First-principles data

NbB3 (C2/c, no. 15), dilute-limit Li incorporation by r²SCAN -> enthalpy of dissolution per Li atom -1.75 eV, solution energy of Li at the solubility limit -0.38 eV, Li solute misfit volume ΔV -2.8 Å^3
ScReAl (Imma), dilute Li solute by r²SCAN -> enthalpy of dissolution per Li atom 0.51 eV, solution energy of Li at the solubility limit 0.51 eV, Li solute misfit volume ΔV 2.3 Å^3
Ti5ZrC3 (C2/m, no. 12), dilute-limit Li incorporation by r²SCAN -> enthalpy of dissolution per Li atom 2.00 eV, solution energy of Li at the solubility limit 2.00 eV, Li solute misfit volume ΔV 3.1 Å^3